## Ga2Na2O2SSe in Pm
M11 results
computed largest Eg near the Fermi energy: 7.877 eV
computed E_LUMO − E_HOMO: 7.877 eV

## ZnNb6BaO9 in I212121, two solute atoms far from each other
DFT-HSE06 results
density of states within about 0.4 eV of the Fermi energy: 0.253 states/eV per atom

## TiIrPdCu in F-43m, Co substituting for Ir, 1 in 8
DFT-r2SCAN results
density of states within about 0.4 eV of the Fermi energy: 0.383 states/eV per atom
spin polarization near EF: -0.70 %
net spin magnetisation per cell: 0.551 μ_B
largest atomic spin magnetic moment: 1.568 μ_B

## Na2TlPO4 in I-42m, (100) surface, 14.1 Å film
PBEsol+D3(BJ) results
ionization energy: 5.36 eV

## Ge6SSeTe4 in P3m1
DFT (LDA) results
bulk modulus B: 48 GPa

## Zn2Ta3N in P4132
SevenNet-0 (machine-learned potential) results
formation energy: -0.56 eV atom⁻¹

## SnW2S4Se2, neutral tin-on-selenium antisite defect (8-fold site) in a sheet, 27-atom supercell
PBE0@PBE results
remark: doubtful
electron affinity χ: 4.40 eV

## InGaZnO4 in R3m, Pt substituting for In, 1 in 4
DFT-r2SCAN results
net spin magnetisation per cell: 0.906 μ_B
largest atomic spin magnetic moment: 0.538 μ_B

## Bi2MgSrCs2 in P-4m2, neutral cesium-site vacancy, 24-atom supercell
r²SCAN+rVV10 results
net spin magnetisation per cell: 1 μ_B
largest atomic spin magnetic moment: 0.137 μ_B

## Al3NiCo2 in P3m1
DFT-PBEsol results
lattice parameter a: 2.699 Å
c lattice constant: 11.77 Å
mass density: 5.763 g/cc
average nearest-neighbor distance: 2.433 Å
shortest interatomic contact: 2.411 Å

## Ni2Si in Pmmn, (010) surface, 5.6 Å film
DFT-HSE06 results
density of states within about 0.2 eV of the Fermi energy: 0.317 states/eV per atom

## Mo4ZrHfO16 in C2/m
rev-vdW-DF2 results
atomic volume: 15.0 A^3/atom

## Al4Cd3PtSr2 in P-4m2
DFT-r2SCAN results
mass density: 5.913 g/cc
average nearest-neighbor distance: 2.827 Å
mean interatomic distance between aluminum and its 4 nearest neighbouring atoms: 2.681 Å

## Ga2La5 in Ibam, (010) facet, film thickness 15.0 Å
HSE12s results
remark: doubtful: it includes the strain energy of another functional's geometry
specific surface energy: 0.85 J m-2

## TiWCo3Al3 in P-4m2, Ni substituting for Co (next to 4 Al, 4 Co and 4 W), 1 in 12
DFT-PBEsol results
remark: doubtful
substitution energy E_sub: -0.24 eV

## Hg2Ca in P6/mmm, (11-20) facet, film thickness 12.2 Å
DFT-PBEsol results
computed bandgap energy: 0.00 eV